Compound & Symmetry & Functional & Lattice constant a [Å] & Lattice constant b [Å] & Lattice constant c [Å] & Density [g/cm³] & Mean distance to the nearest neighbour [Å] & Shortest distance from Pb to its first shell of neighbours [Å] \\
\hline
Pb$_{3}$Mg$_{2}$Se$_{3}$S$_{2}$ & Imm2 & hybrid DFT (HSE06) & 4.051 & 5.920 & 20.78 & 6.472 & 2.773 & 2.836 \\